Computed values

Zn2STe [P3m1]; HISS; calculated minimum vertical band gap: 1.569 eV